At the PET-MAD-S 1.6 (machine-learned potential) level, Ti₄WRu₃ (P4/mmm) shows an incompressibility of 169 GPa.

According to PET-OMAD-S (machine-learned potential), Au₄Ag₇Sb (C2/m) has an incompressibility of 118 GPa.

According to DFT-PBEsol, SrPbScBiO₆ (R3) has an incompressibility of 124 GPa.

According to DFT-PBEsol, ZrTi₃Mn₂ (P4/mmm) has an incompressibility of 144 GPa.

According to DFT-PBEsol, LiGaS2 (I-42d) has an incompressibility of 48 GPa.

At the DFT-PBEsol level, Ca₃Ag₃AsP₂ (P6̄) shows an incompressibility of 75 GPa.

At the DFT-PBEsol level, VW₂GeSi₅ (I4mm) shows an incompressibility of 208 GPa.

According to BEEF-vdW, MgPb₃Sn₂Se₆ (P3m1) has an incompressibility of 46 GPa.

At the PET-MAD-S 1.6 (machine-learned potential) level, Ca2Ir2Al3 (C2/m) shows an incompressibility of 81 GPa.

At the MACE-MPA-0 (machine-learned potential) level, Y₈Cu₃Au₃Zn₂ (I4/mmm) shows an incompressibility of 71 GPa.

At the DFT-PBEsol level, TaNbWMo (F4̄3m) shows an incompressibility of 250 GPa.

At the DFT-PBEsol level, CaMg₂S₃ (P3̄m1) shows an incompressibility of 72 GPa.

According to SevenNet-0 (machine-learned potential), Ag₂In₂S₃Te (C2) has an incompressibility of 43 GPa.

At the DFT-PBEsol level, In₂TeS (Pmn2₁) shows an incompressibility of 29 GPa.

According to SevenNet-0 (machine-learned potential), fergusonite yttrium niobate has an incompressibility of 130 GPa.

At the PET-OMat-S (machine-learned potential) level, ZrTiCoGe (Pmc21) shows an incompressibility of 136 GPa.

According to DFT-PBEsol, palladium phosphide sulfide (P2₁3) has an incompressibility of 130 GPa.

At the DFT-PBEsol level, YAlSi₂ (P3̄m1) shows an incompressibility of 87 GPa.

At the SevenNet-0 (machine-learned potential) level, MgLaIrGe2 (I-4m2) shows an incompressibility of 102 GPa.

According to hybrid DFT (HSE06), TaNbRu (Fmm2) has an incompressibility of 249 GPa.

At the MACE-MPA-0 (machine-learned potential) level, Al₅As₄Sb (Imm2) shows an incompressibility of 74 GPa.

At the PET-OMat-S (machine-learned potential) level, NbFe₂In (Fm3̄m) shows an incompressibility of 180 GPa.

At the DFT-PBEsol level, Sr₂InGa₃O₈ (R3̄m) shows an incompressibility of 138 GPa.

At the PET-OMat-S (machine-learned potential) level, AlGaGe₄Sb₂ (I4̄) shows an incompressibility of 47 GPa.

According to PET-OMat-S (machine-learned potential), La₂YSn (P4/mmm) has an incompressibility of 43 GPa.

According to DFT-PBEsol, cobalt metaborate (C2/c) (remark: not the ground state) has an incompressibility of 214 GPa.

At the PET-OMat-S (machine-learned potential) level, ZrTiMo2Ge2 (Pmn21) shows an incompressibility of 166 GPa.

According to MACE-MPA-0+D3(BJ) (machine-learned potential), Re₂S₃Se (P1̄) has an incompressibility of 66 GPa.

According to PET-OMat-S (machine-learned potential), CdHg₂Zn₂S₅ (R3m) has an incompressibility of 56 GPa.

At the PET-MAD-S 1.6 (machine-learned potential) level, In₄Al₄N₂As₅P (Cm) shows an incompressibility of 74 GPa.

According to DFT (r2SCAN), In₂AlGaSe₆ (P1) has an incompressibility of 30 GPa.

At the MACE-MPA-0 (machine-learned potential) level, W₅Ta₂Mo₂ (Immm) shows an incompressibility of 338 GPa.